DFT results

Task: estimate the r²SCAN result for HfZr2Ni4Si4 in Immm, #71.
Answer: volume-specific absorption cross-section σ_abs/V of a small sphere in H₂O (400–700 nm) 13 μm²/μm³ and volume-specific absorption cross-section σ_abs/V of a small sphere in H₂O (700–1350 nm) 4.4 μm²/μm³

Task: estimate the r²SCAN result for Mg5Rh6In in Immm, #71.
Answer: interband contribution to ε2 at 0.5 eV 34, interband contribution to ε2 at 0.75 eV 19, interband contribution to ε2 at 1 eV 12, interband contribution to ε2 at 1.25 eV 9.7, interband contribution to ε2 at 1.5 eV 11 and interband contribution to ε2 at 2 eV 13

Q: What does r²SCAN+rVV10 shifted to the HSE06 gap give for Tl2Sn2S5 in C2/c, #15?
A: The index of refraction at 8° to the a-axis for a wavelength of 589 nm is 2.84, the RI at 589 nm (along b) is 2.93 and the n(589 nm) nearly ⊥ ab is 3.13.

Q: What does r²SCAN give for Ag2Zn2Ga7 in C2/c, #15?
A: The ħω_p is 4.54 eV, the Fermi-surface rms average of vF is 7.16 ×10⁵ m/s, the interconnect figure of merit ρλ is 18.5 ×10⁻¹⁶ Ω m², the lowest Drude plasma frequency is 4.10 eV, the maximum plasma frequency is 4.98 eV and the resistivity × MFP along the best axis is 16.3 ×10⁻¹⁶ Ω m².

Q: What does HSE give for InMoF6 in C2/m, #12?
A: The calculated direct gap Eg^dir is 3.34 eV.

Q: What does r²SCAN give for SiO2 in P2/c, #13?
A: The minimum silicon–oxygen bond distance d_min is 1.60 Å.

Q: What does r²SCAN give for CeMnGe in P4/nmm, #129?
A: The average Bader volume of Ce is 24.8 Å3, the average Bader volume of Mn is 14.6 Å3 and the average Bader volume of Ge is 26.2 Å3.

Task: estimate the r²SCAN+rVV10 result for RbTl2NbO4 in Pmn21, #31.
Answer: calculated direct gap Eg^dir 2.39 eV and calculated band gap in the presence of spin-orbit coupling 2.19 eV

Q: What does r²SCAN give for MnPdAuIn in F-43m, #216?
A: The minimum manganese–gold bond distance d_min is 2.81 Å, the minimum manganese–palladium bond distance d_min is 2.81 Å and the minimum palladium–indium bond distance d_min is 2.81 Å.

Task: estimate the r²SCAN result for PdGeF6 in R-3.
Answer: basal-plane hole effective mass 28 m0 and hole effective mass along the c axis 11 m0

Task: estimate the r²SCAN result for Ba4Ag6F19 in I23.
Answer: average Bader volume of Ag 15.3 Å3, average Bader volume of Ba 23.4 Å3 and average Bader volume of F 14.2 Å3

Task: estimate the r²SCAN result for La2ZnIn3 in Fmmm.
Answer: Fermi-level density of states 0.62 per eV per atom

Q: What does r²SCAN shifted to the HSE06 gap give for MgSn(SO4)3 in R3c, #161?
A: The static index of refraction (electronic only) is 1.57, the optical permittivity ε_opt is 2.46, the refractive index at 589 nm is 1.58, the birefringence in the long-wavelength limit is 0.003, the birefringence Δn at 589 nm is 0.005 and the V-number is 63.

Q: What does r²SCAN give for CaIr2O6 in P-31m, #162?
A: The elastic tensor component C11 is 238 GPa, the elastic tensor component C12 is 131 GPa, the elastic tensor component C13 is 73.6 GPa, the elastic tensor component C33 is 103 GPa, the elastic tensor component C44 is 48.3 GPa and the elastic tensor component C15 is 8.5 GPa.

Q: What does r²SCAN give for ScNi5B2 in Immm?
A: The bare intraband plasma frequency ħω_p is 4.35 eV, the minimum unscreened ħω_p over polarizations is 3.22 eV, the lowest plasmon excitation energy is 18.98 eV, the −ε′/ε″ (633 nm) is 0.40, the fraction of incident sunlight absorbed by an opaque specimen is 35 % and the T_vis of a 10 nm film is 21 %.

Task: estimate the r²SCAN result for Y6NiZn5 in Cmmm (remark: metallic, and in good metals electrons carry most of the heat).
Answer: bulk modulus divided by modulus of rigidity 1.92, longitudinal acoustic velocity 4.48 km s⁻¹, transverse speed of sound 2.48 km s⁻¹, Debye velocity 2.77 km s⁻¹, T_Debye 294 K and minimum lattice thermal conductivity 0.67 W/(m K)

Task: estimate the r²SCAN+rVV10 result for Co5RhTe12 in C2/m, #12.
Answer: average net Bader charge per Co atom 0.10 e, average net Bader charge per Rh atom -0.26 e and average net Bader charge per Te atom -0.02 e

Task: estimate the r²SCAN result for Co3AuN in Pm-3m, #221.
Answer: magnetic moment at the Co site 1.62 μB, magnetic moment at the Au site 0.04 μB and magnetic moment at the N site 0.13 μB

Q: What does r²SCAN give for Nb2Co in I4/mcm, #140?
A: The Nb 4d partial density of states at the Fermi level per eV per Nb atom is 0.81 and the Co 3d partial density of states at the Fermi level per eV per Co atom is 0.52.

Task: estimate the r²SCAN result for Y2Rh2Cu15 in R-3m, #166.
Answer: average Bader volume of Y 14.8 Å3, average Bader volume of Rh 16.5 Å3 and average Bader volume of Cu 13.0 Å3

Q: What does r²SCAN+U give for SrMo4O12 in Im-3m, #229?
A: The molybdenum 4d occupation number per atom is 3.4, the mean energy of the filled molybdenum 4d states measured from the Fermi level is -5.52 eV, the oxygen 2p occupation number per atom is 4.8 and the mean energy of the filled oxygen 2p states measured from the Fermi level is -4.27 eV.

Task: estimate the r²SCAN+U+rVV10 result for K2VBr6 in C2/m, #12.
Answer: electron effective mass for density of states calculations 1.4 m0, NC (300 K) 3.9e+19 cm^-3, ΔE to next CB (same spin) 0.11 eV, ΔE from CBM to opposite-spin CBM 1.02 eV, effective mass of a hole (m*h) 1.9 m0 and hole DOS mass mdh 2.9 m0

Q: What does r²SCAN shifted to the HSE06 gap give for Rb2SnO3 in Cmcm, #63?
A: The photon energy hν at the 1 per micron onset of direct absorption is 4.17 eV, the calculated absorption onset relative to the band gap is 0.23 eV, the photon energy hν at the 10 per micron onset of direct absorption is 4.97 eV, the absorption coefficient at 589 nm from direct transitions is 0.00 per μm and the theoretical maximum power conversion efficiency of a 0.5 μm thick solar cell from direct absorption is 0.0 %.

Task: estimate the r²SCAN+rVV10 result for C12H18Br4 in Cc, #9.
Answer: electron effective mass for density of states calculations 5.6 m0, NC (300 K) 3.3e+20 cm^-3, energy separation to the next conduction band 0.00 eV, effective mass of a hole (m*h) 12 m0, hole DOS mass mdh 13 m0 and effective density of states in the valence band at 300 K 1.2e+21 cm^-3